| formula | space group | theory | remark | formation energy per atom [eV/atom] | measured |
|---|---|---|---|---|---|
| VSnS4 | P-3m1 | LDA | doubtful: it includes the strain energy of another functional's geometry | -0.66 | - |
| 18R-ZnS | R3m | PET-OMat-S (machine-learned potential) | - | -0.82 | ZnS (zinc blende, F-43m): formation enthalpy -49.2 kcal/mol (298 K) |
| ordered Si0.5Sn0.25Ge0.25 | P-4m2 | r2SCAN | - | 0.12 | - |
| LuBiAl2O6 | P4/mmm | PBEsol | - | -2.68 | - |
| Ge2Sc2Te5 | P-3m1 | PET-OMat-S (machine-learned potential) | - | -0.67 | - |
| PbAl2ZnO6 | P-6m2 | r2SCAN | - | -1.63 | - |
| Hf3Mo3C2N4 | P-3m1 | r2SCAN+rVV10+SOC | doubtful: it includes the strain energy of another functional's geometry | -0.60 | - |
| AlSi2NbO8 | I-4m2 | RPBE | doubtful: it includes the strain energy of another functional's geometry | -2.37 | - |
| SnRe3S4Se4 | Pmm2 | vdW-DF-cx | - | -0.26 | - |
| BiSbSe2Te | R3m | PBE+D3(BJ) | - | -0.28 | - |
| Ni2In-type GaPtMn | - | AM05 | doubtful: it includes the strain energy of another functional's geometry | -0.39 | - |
| AuK5PAs | P63mc | LDA | - | -0.45 | - |
| InCdScC2 | P-4m2 | PBE | - | 0.75 | - |
| CaCs2H2Cl2 | P4/mmm | LDA | doubtful: it includes the strain energy of another functional's geometry | -1.43 | - |
| ordered PbGe0.5Sn0.5 | P3m1 | PBE | - | 0.26 | - |
| Ir3LaGeSi | P63/mmc | r2SCAN | doubtful: it includes the strain energy of another functional's geometry | -0.87 | - |
| PtS2 | P-3m1 | LDA | - | -0.55 | formation enthalpy -108.8 kJ/mol |
| Ta2S5 | Cmmm | MS2 | doubtful: it includes the strain energy of another functional's geometry | -0.60 | - |
| ordered HgS0.6Te0.4 | I-4m2 | PBE | - | -0.12 | - |
| SrPd5 | P6/mmm | PBE | doubtful: it includes the strain energy of another functional's geometry | -0.33 | - |
| ordered Ga0.25In0.75N | P-43m | PET-OMAD-S (machine-learned potential) | - | -0.13 | - |
| PbHg3Te4 | Cm | PBEsol | - | -0.12 | - |
| Ni2PtCoSi4 | Pm | PBEsol | - | -0.66 | - |
| HfSSe | C2/m | PBE+D3(BJ) | - | -1.51 | - |